First-principles data

r2SCAN+rVV10 with PBEsol's Born charges and ε∞ gives rutile TiO2 with 1 Al for Ti and 1 F for O in 8 formula units (lowest arrangement found, (110) film clamped to the lattice of MoO2, space group P1, the ideal rutile cell's axes a ≤ b, single domain at 0 K and fixed strain) (remark: this method missed its lab check; the cell is polar, so this may be a frozen ferroelectric's response; undoped rutile TiO2 comes out much too soft) a mean static permittivity of 51.0, a static permittivity normal to the film of 47.2, a static permittivity along a of 41.9, a static permittivity along b of 44.3 and a static permittivity along c of 66.6.
rev-vdW-DF2 gives interstitial oxygen just below the ruthenium (0001) surface (most stable subsurface site at depths of 2.15 to 4.3 Å, 1.7 O per nm²) a vibrational frequency of O in the fixed host (lowest of three modes) of 613 cm⁻¹, a vibrational frequency of O in the fixed host (middle of three modes) of 613 cm⁻¹ and a vibrational frequency of O in the fixed host (highest of three modes) of 769 cm⁻¹.
CCSD(T)//ωB97X-D3(BJ) predicts that the bimolecular gas-phase exchange SiHCl3 + TiCl4 → SiCl4 + TiHCl3 (remark: not checked against measurements; its basis overbinds saddles with such heavy atoms, so the barrier is probably too low) has an activation enthalpy at 298 K (from separated reactants, singlet path) of 126.3 kJ/mol.
r2SCAN molecular dynamics gives one impact of a neutral 25 eV Ar atom on bare Si(100)-p(2×2) surface with asymmetric dimers (incident along the normal, aimed at a point 0.1 Å from the middle of the widest gap between the top atoms, on a line that passes 2.00 Å from Si 1.4 Å below the top and 0.10 Å from Si 2.7 Å below the top, slab at 0 K) (remark: the slab is thin for this impact; one trajectory, not a mean) a greatest depth of the Ar (below the host's highest atom, negative above it) of 2.93 Å.
a mean-field microkinetic model on rev-vdW-DF2 (worse than guessing on published processes) predicts that thermal ALD of MoSi2 on Si-terminated tetragonal MoSi2(112) from Mo(C6H6)2, then Si3H8 (doses: 10 Pa for 2 s then 100 Pa for 10 s, with 5 s purges) (remark: this model missed its lab check; the model has no sink for the precursor's carbon, so any that stays limits growth; no sign that the precursor is stable; saturation is unsure, as dense layers rebuild the surface; rests on which adsorbates are assumed to crowd each other; the precursor may go on decomposing, so the real window may end far lower; the film may be impure) has a highest temperature of the ALD window (scanned from 50 to 400 °C) of 400 °C.
PBEsol on r2SCAN geometries predicts that the (111) superlattice intrinsic stacking fault in titanium monoaluminide (space group No. 123) (1/6[11-2] shift, biaxially stretched by 2% parallel to the fault) (remark: the same calculation in r2SCAN missed its lab check) has a fault energy of 139 mJ/m².
rev-vdW-DF2 predicts that metal–ligand bond scission on Ir(211) (Ir(cyclo[C(CHCH3)CHCHCHCH])(cod)* → Ir(cod)* + cyclo[C(CHCH3)CHCHCHCH]*) (cod: 1,5-cyclooctadiene) (remark: the barrier may be far too high, as the path may not begin at the reactant's lowest pose) has a Ir-C distance in the transition state (breaking bond) of 2.55 Å, a magnitude of the transition state's imaginary frequency (rigid slab) of 104 cm-1, a net Bader charge on the adsorbate in the transition state of -0.17 e and a zero-point correction to the forward barrier of -0.04 eV.
TASK on r2SCAN geometries predicts that N-doped 4H-SiC (P6₃mc, 1.0×10²¹ cm⁻³, 2.08% of C sites substituted) (periodic supercell, dopant charge state q = 0, k site next to 4 Si, undoped r2SCAN cell parameters, site point group 3m, SOC not included) (remark: not checked against measurements; another form is close in energy, and other methods may prefer it) has a Fermi level above the conduction band edge (undoped host with as many electrons in rigid bands) of 0.380 eV and a density of states at the Fermi level (undoped host with as many electrons in rigid bands) of 6.1e+21 per eV per cm³.
r2SCAN+rVV10 gives an inhibitor layer of p-toluidine (bound by toluidine + OH* → C7H8N* + H2O) on OH-terminated amorphous SiO2 (4.1 OH nm⁻²) (1.45 nm² supercell, coverage of 0.7 molecules/nm²) (remark: one patch of a glass that a learned potential made; the slab has a lower form; this layer may not form) a mean length of the N-Si bonds to the surface of 1.71 Å, a mean Bader charge of a molecule's largest adsorbed fragment of -0.76 e and a change in the cell's dipole moment from the uninhibited surface (positive if its positive end points outward) of 0.03 e Å.
r2SCAN+rVV10//rev-vdW-DF2 predicts that the dissociation of adsorbed MoOF4 into adsorbed MoF4 and O on Mo(110) (remark: the same calculation in rev-vdW-DF2 missed its lab check; the barrier may be too low, as DFT didn't follow the whole path; it probably has a faster way to split) has an activation barrier from the adsorbed reactant of 0.12 eV and an energy of the transition state relative to the gas-phase reactant of -4.07 eV.
r2SCAN+SOC + Boltzmann transport with a constant mean free path gives LaCuSi (lanthanum copper silicide) (space group No. 194) (r2SCAN-optimized geometry) (remark: the same calculation in r2SCAN missed its lab check; the mean Hall coefficient's sign depends on the scattering that is assumed; so anisotropic that a polycrystal's value can lie far from the mean) an ordinary weak-field Hall coefficient at 295 K (negative if electron-like) (field along a) of -15.9 ×10⁻¹⁰ m³/C, an ordinary weak-field Hall coefficient at 295 K (negative if electron-like) (field along c) of -2.86 ×10⁻¹⁰ m³/C and an ordinary weak-field Hall coefficient at 295 K (negative if electron-like) (averaged over directions) of -11.5 ×10⁻¹⁰ m³/C.
HSE06 on r2SCAN+rVV10 geometries predicts that a T-phase (P42/nmc) HfO2 (110) film with 2 layers of metal ions and vacuum on both sides (indexed with a = 3.6 Å, b = 3.6 Å, c = 5.2 Å, 2 × (O → 2 F) per 26 Å² surface cell on each side) (remark: not checked against measurements; the film left that phase as it relaxed, and what it became depends on the search) has an excess energy per surface area (mean of both faces, relative to the crystal and free HF and H2O at 0 K) of -1.546 J/m², an energy relative to the bulk monoclinic (P21/c) phase and free HF and H2O at 0 K of -1099.6 meV per cation and a magnitude of the difference between its faces' vacuum levels of 0.00 eV.